Simulation summary

formula	space group	case	method	CIELAB a* − b*
Ti2GaN	P63/mmc	-	r2SCAN	-5.6
Ti4SiC2	Cmcm, orthorhombic	wavelength: 633, thickness: 10	r2SCAN	-1.4
ErCu4Ge2	P42/mnm, tetragonal	-	r2SCAN	-4.1
Zr3Bi2Sb	Cmcm, orthorhombic	-	r2SCAN+rVV10	-3.2
La2Te	I4/mmm, tetragonal	wavelength: 633, thickness: 10	PBEsol	-25.1
Hf5Sn3	P63/mcm, hexagonal	-	r2SCAN+rVV10	-6.2
TiRu3O8	Immm, orthorhombic	-	r2SCAN	1.7
SrMg5In2	Immm, orthorhombic	-	r2SCAN	1.4